crystal  system  theory  remark  result
clean W(100) surface  one impact of a neutral 8 eV He atom, θ = 0° from the surface normal, impact parameter b = 0.93 Å (W, top layer) and 1.44 Å (W, depth 1.5 Å), T$_{slab}$ = 0 K, depth = 0 at the topmost host atom, negative above  r2SCAN molecular dynamics  one trajectory, not a mean  kinetic energy (KE) of the bombarding particle after 0.7 fs 7.97 eV; kinetic energy (KE) of the bombarding particle after 4 fs 7.90 eV; kinetic energy (KE) of the bombarding particle after 7.3 fs 7.72 eV; kinetic energy (KE) of the bombarding particle after 10.7 fs 6.93 eV; kinetic energy (KE) of the bombarding particle after 14.7 fs 3.13 eV; kinetic energy (KE) of the bombarding particle after 15.4 fs 3.45 eV
fluorinated monoclinic HfO$_2$($\bar{1}$11) with 18.3 × 10¹⁴ F atoms/cm²  one impact of a neutral 50 eV Ar atom, incident at 90° to the surface plane, undeflected path 1.14 Å from F and 1.30 Å from Hf, respectively 1.0 Å above and 0.5 Å below the highest host atom, depth positive below that atom, target temperature 0 K  r2SCAN molecular dynamics  one trajectory, not a mean  kinetic energy (KE) of the bombarding particle after 27.4 fs 19.49 eV; kinetic energy (KE) of the bombarding particle after 28.3 fs 18.19 eV; kinetic energy (KE) of the bombarding particle after 45.5 fs 4.03 eV; kinetic energy (KE) of the bombarding particle after 114.2 fs 0.72 eV; kinetic energy (KE) of the bombarding particle after 239.1 fs 0.13 eV; kinetic energy (KE) of the bombarding particle after 323.1 fs 0.14 eV
clean Pt(111) surface  one impact of a neutral 4 eV Xe atom, incident angle 45° (0° = normal), undeflected path 0.70 Å from one Pt and 1.57 Å from a second, both in the top layer, sample at 0 K, depths referenced to the topmost host atom, negative outward  r2SCAN molecular dynamics  one trajectory, not a mean  kinetic energy (KE) of the bombarding particle after 167.1 fs 1.60 eV; kinetic energy (KE) of the bombarding particle after 179.1 fs 1.62 eV; kinetic energy (KE) of the bombarding particle after 215.1 fs 2.26 eV; kinetic energy (KE) of the bombarding particle after 251.1 fs 2.43 eV; kinetic energy (KE) of the bombarding particle after 323.1 fs 2.41 eV; kinetic energy (KE) of the bombarding particle after 359.1 fs 2.38 eV
initially adsorbate-free p(2×2) asymmetric-dimer Si(100) slab with F added at an areal density of 13.5 nm⁻²  one impact of a neutral 25 eV Ar atom, incident along the normal, aimed at a point 0.1 Å from the highest Si atom, on a line that passes 1.30 Å from F 0.8 Å above the top and 1.50 Å from F 0.6 Å above the top, slab at 0 K, depths below the host's highest atom, negative above it  r2SCAN molecular dynamics  one trajectory, not a mean  kinetic energy (KE) of the bombarding particle after 1.2 fs 25.03 eV; kinetic energy (KE) of the bombarding particle after 7.1 fs 24.86 eV; kinetic energy (KE) of the bombarding particle after 13.1 fs 23.13 eV; kinetic energy (KE) of the bombarding particle after 19.6 fs 15.39 eV; kinetic energy (KE) of the bombarding particle after 24.7 fs 5.39 eV; kinetic energy (KE) of the bombarding particle after 36.4 fs 0.89 eV
graphite(0001)  one impact of a neutral 56 eV Ar atom, incident along the normal, on a line that passes 0.70 Å from C at the top and 0.72 Å from C at the top, slab at 0 K, depths below the host's highest atom, negative above it  r2SCAN molecular dynamics  the total energy wasn't well conserved; one trajectory, not a mean  kinetic energy (KE) of the bombarding particle after 27.4 fs 8.62 eV; kinetic energy (KE) of the bombarding particle after 38.1 fs 6.56 eV; kinetic energy (KE) of the bombarding particle after 149.8 fs 4.56 eV; kinetic energy (KE) of the bombarding particle after 326.8 fs 0.36 eV; kinetic energy (KE) of the bombarding particle after 480.6 fs 1.45 eV; kinetic energy (KE) of the bombarding particle after 693.3 fs 0.07 eV